First-principles data

La2Cu2O5 [No. 8], F_O defect (5-fold site), 1 out of 20 by DFT (r2SCAN) (remark: doubtful: the cells may be in different spin or electronic states, so their differences needn't come from the stated change) -> substitution energy -1.7 eV
Fe2Ni7 [No. 162], (0001) face, 6.0 Å slab by hybrid DFT (HSE06) (remark: doubtful: the cells may be in different spin or electronic states, so their differences needn't come from the stated change) -> magnetic moment 1.4 μ_B/atom
TiPtSe3Te [No. 156], neutral V_Se defect (site 1 of 3), 24-site supercell, all Δμ = 0 relative to the elemental phases by vdW-DF (remark: doubtful: it includes the strain energy of another functional's geometry) -> ΔE_f 2.6 eV
rocksaline MgMoN2, Au_Mo defect, 1 out of 8 by DFT (r2SCAN) -> a 2.947 Å, unit-cell parameter c 10.54 Å, average distance from the impurity site to the 6 nearest atoms 2.309 Å, lattice volume change on a per-atom basis 2.757 %
Sc3Ru2IrAl3 [No. 189] by DFT (r2SCAN) -> E_f -0.7 eV/atom
Sn5TeSe5 [No. 2], As_Se defect (site 1 of 3), 1 out of 15 by DFT (r2SCAN) (remark: doubtful: the cells may differ in a second way, such as a distortion that only some of them made, so their differences needn't come from the stated change) -> a 6.193 Å, unit-cell parameter b 7.264 Å, unit-cell parameter c 8.456 Å, lattice volume change on a per-atom basis 2.868 %
Zn3Al [No. 123], neutral V_Zn defect (next to 4 Al and 8 Zn), simulation box of 32 atoms by BLYP (remark: doubtful) -> electronic density of states near the Fermi level (within about 0.4 eV) 0.284 states/eV per atom
A15 elemental chromium, Pb_Cr defect (14-fold site), 1 out of 32 by rev-vdW-DF2 (remark: doubtful: it includes the strain energy of another functional's geometry) -> substitution energy 3.4 eV
La3Ir [No. 62] by MACE-MPA-0 (machine-learned potential) -> E_f -0.5 eV/atom
Al5P2As3 [C2], (100) surface, 13.3 Å film by DFT-PBEsol -> E_vac − E_VBM 4.8 eV
ordered W0.75Mo0.25S1.5Se0.5 [No. 187], neutral V_S defect (site 2 of 3), simulation box of 36 atoms by r2SCAN+rVV10 -> theoretical energy gap between occupied and unoccupied states 0.159 eV
CoNiInSb [No. 4], (001) face, 15.3 Å slab by DFT (r2SCAN) -> surface energy 0.5 J/m²
Sb2AsS2 [C2/m], In substituting for Sb (3-fold site), 1 in 12 by rVV10 -> substitution energy 0.3 eV
TaTiRu4Rh2Al4 [No. 107] by rMS-RPBEl -> electronic density of states near the Fermi level (within about 0.4 eV) 0.297 states/eV per atom
Ta4FePt [No. 124] by BEEF-vdW -> electronic density of states near the Fermi level (within about 0.4 eV) 0.938 states/eV per atom
Al4Zr2C5 [No. 166], N_C defect (next to 5 Al), 1 out of 15 by DFT-PBEsol -> substitution energy -3.5 eV
Hf4ZnAlN2 [No. 187], neutral V_N defect, simulation box of 32 atoms by DFT (r2SCAN) -> electronic density of states near the Fermi level (within about 0.4 eV) 0.404 states/eV per atom
ordered ZrGe1.5Si0.5N4 [No. 160] by hybrid DFT (HSE06) -> theoretical widest gap in the density of states around E_F 2.987 eV, theoretical energy gap between occupied and unoccupied states 2.987 eV
CaMg8Pd4 [No. 12] by v2-sregTM -> electronic density of states near the Fermi level (within about 0.4 eV) 0.436 states/eV per atom
Cs2Se2O5 [No. 1], Sb_Se defect (6-fold site), 1 out of 6 by r2SCAN50 (remark: doubtful) -> theoretical widest gap in the density of states around E_F 5.190 eV
Zr3PbO8 [I-42m], neutral Pb interstitial, 24-atom cell, from the pure elements by DFT-PBEsol -> ΔE_f 5.4 eV
Cu3Au-type VIr3, Sn_V defect, 1 out of 8 by DFT (r2SCAN) -> substitution energy 1.8 eV
MgIr2Zn6 [No. 166], (11-20) face, 3.6 Å slab by DFT-PBEsol -> electron work function 4.1 eV
BaPdN [No. 131], neutral H_i defect, 24-site supercell, all Δμ = 0 relative to the elemental phases by mBEEF (remark: doubtful: it includes the strain energy of another functional's geometry) -> ΔE_f 0.4 eV
TiPdAu2 [No. 59], (001) face, 9.9 Å slab by DFT (LDA) (remark: doubtful: it includes the strain energy of another functional's geometry) -> surface energy 2.0 J/m²
Fe3Ni4 [No. 71] by DFT (r2SCAN) -> electronic density of states near the Fermi level (within about 0.2 eV) 0.725 states/eV per atom, spin polarisation in the vicinity of the Fermi level -61.28 %, largest atomic spin magnetic moment 3.018 μ_B
Rh2PdZn9 [No. 123], neutral V_Pd defect, 48-site supercell, all Δμ = 0 relative to the elemental phases by DFT (r2SCAN) -> ΔE_f 1.3 eV
ordered W0.75Mo0.25STe [No. 8] by r2SCAN+rVV10 -> a 14.22 Å, unit-cell parameter b 3.355 Å, unit-cell parameter c 11.60 Å, density 7.841 g/cm³, avg. NN distance r_NN 2.525 Å, β (conventional cell) 100.1 deg
A15 Ta3Au, Pb_Ta defect, 1 out of 24 by DFT (r2SCAN) -> a 5.235 Å, average distance from the impurity site to the 14 nearest atoms 3.095 Å, lattice volume change on a per-atom basis 1.114 %
Ca2Au3Sn2 [No. 12], neutral V_Ca defect (next to 7 Au, 1 Ca and 6 Sn), simulation box of 42 atoms by hybrid DFT (HSE06) -> electronic density of states near the Fermi level (within about 0.4 eV) 0.310 states/eV per atom
Sr2IrO3 [Immm] by DFT (r2SCAN) -> volume 15 Å^3/atom
HfTiSSe3 [Pm], sheet, 2 layers by HISS+SOC (remark: doubtful: this k-mesh is coarse for a metal) -> E_vac − E_VBM 6.0 eV